Calculated properties

Formula & System & Functional & Remark & Substitution energy per O replaced with 2 F, relative to the clean slab, with HF as reactant and H$_2$O as by-product (negative if exothermic) [eV] \\
\hline
free-standing (011)-oriented film of polar orthorhombic HfO$_2$ (Pmn21, 5 cation layers thick) & indexed on a 3.4 × 5.1 × 3.8 Å cell, with 2 × (O replaced by 2 F) on each face per 43 Å² cell, faces named by its polarization as cut & LDA on r2SCAN+rVV10 geometries & not checked against measurements; the film left that phase as it relaxed, and what it became depends on the search; rough, as the bare film leaves this phase & -1.982 \\